Simulation summary

At the LDA level, the CaBe2As2(11-20) surface (P-3m1, no. 164) (11.4 Å thick film) shows an ionization energy of 4.13 eV.

At the rSCAN level, the α-quartz GeO2(0001) surface (9.5 Å thick film) shows an ionization energy of 8.73 eV.

According to PW91, Ba4F4BrClI2 (I4mm, no. 107) has a calculated E_gap of 4.41 eV.

At the PBEsol level, the point defect Ga_Si in Mg2SnSiN4 (C2, no. 5) (1 in every 4 substituted) shows a cell length a of 10.12 Å, a unit-cell parameter b of 4.723 Å, a cell length c of 9.398 Å, an average distance from the dopant site to its 4 nearest neighbors of 1.939 Å and a volumetric strain based on volume per atom of 1.845 %.

At the PBE level, P substituting for Si (next to 4 Si) in SnSi3 (P-3m1) (1 in 24) (remark: doubtful) shows a net spin magnetic moment per cell of 0.121 μB and a maximum spin magnetic moment on a single atom of 0.025 μB.

According to r2SCAN+rVV10, a 2D slab of GeBi2Te4 (R-3m, no. 166) (1 ML) has a cleavage energy of 0.30 J/m2.

At the PBEsol level, the point defect In_Ge in GeSnO4 (Cmmm, no. 65) (1 in every 4 substituted) shows a calculated largest energy gap near the Fermi level of 1.015 eV and a calculated ε(lowest unoccupied) − ε(highest occupied) of 0.000 eV.

At the PBEsol level, the LiHg3(0001) surface (P63/mmc, no. 194) (7.2 Å thick film) shows a surface energy σ of 0.51 J/m2.

At the PBE level, the point defect Se_N (site 2 of 4) in In5GaN6 (Pmm2, no. 25) (1 in every 12 substituted) shows an energy of substitution of 0.38 eV.

According to SevenNet-l3i5 (machine-learned potential), KAgBr2 (P-3m1, no. 164) has a lowest ω_opt(Γ) (< 0 if imaginary) of 35.98 cm^-1.

According to r2SCAN, the point defect Li_i^0 in BiScAl2O6 (R3, no. 146) (supercell of 40 atoms) has a displacement d_max of the most displaced host atom of 1.144 Å.

At the PBEsol level, the GeCSi6(0 1 0) surface (Cm, no. 8) (7.3 Å thick film) shows an E_vac − EF of 4.91 eV.